Calculated properties

cubic Zn₃CuTe₄ (space group P-43m) was studied in DFT (PBE), where its calculated band gap E_g equals 0.00 eV.

Si: the Si(001) surface with 2 Ge and 3 H added, structure aca6f6 was studied in PBEsol, where its energy change from the start equals -0.15 eV.

tetragonal Ni₂NdAs₂ (space group I4/mmm) (face: (0 0 1)) was studied in r2SCAN, with faces that a learned potential relaxed and DFT didn't, where its formation energy of a 5 nm nanoparticle from MLIP-relaxed slabs (no DFT relaxation) equals -0.709 eV/atom.

Sr-åkermanite (MgSr₂Si₂O₇) was studied in DFT (r2SCAN), where its formation enthalpy equals -3.25 eV/atom. In experiments on MgSr2Si2O7 (P-421m), the formation enthalpy is -921.74 kcal/mol, or -3.3309 eV/atom (298 K).